DFT results

CrSi in P213
functional: PBEsol
electronic density of states near the Fermi level (within about 0.2 eV): 1.046 states/eV per atom

(11-20)-oriented rhombohedral SrSi2 surface in R-3m, #166, 3.9 Å thick film
functional: PW91
remark: doubtful
electronic density of states near the Fermi level (within about 0.2 eV): 0.294 states/eV per atom

GaP, slab model of the (0001) surface, about 13 Å thick, with boron in place of the outermost gallium
functional: revPBE
electronic density of states near the Fermi level (within about 0.2 eV): 0.443 states/eV per atom

ordered Ta0.25Nb0.75Ru, slab model of the (010) surface, roughly 12 angstroms thick, using the ordered phase's crystallographic axes, outermost niobium atoms replaced by titanium
functional: PBEsol
electronic density of states near the Fermi level (within about 0.2 eV): 1.121 states/eV per atom